| Compound | Space group | Theory | Remark | Lowest optical phonon frequency at Γ (imaginary shown as negative) [cm-1] |
|---|---|---|---|---|
| orthorhombic intermetallic Hf4RhPd | #65 | DFT-PBEsol | - | 80.92 |
| KAuTe2 | P4/mbm | DFT-PBEsol | - | 16.75 |
| cubic intermetallic ScIrBi | #216 | DFT-PBEsol | - | 122.3 |
| monoclinic strontium tungsten oxide SrW2O6 | #12 | DFT (LDA) | - | 112.2 |
| tetragonal calcium manganese nickel phosphide CaMnNiP2 | #119 | DFT-r2SCAN | doubtful: it relaxed to a cell whose proportions differ from the given one's by over 8% | 148.4 |
| tetragonal intermetallic TiMoCu | #129 | DFT-PBEsol | - | 119.0 |
| TiTaNb2C3 | R3m | DFT-PBEsol | - | 79.93 |
| CsCuAs | C2/m | SevenNet-0 (machine-learned potential) | - | 27.13 |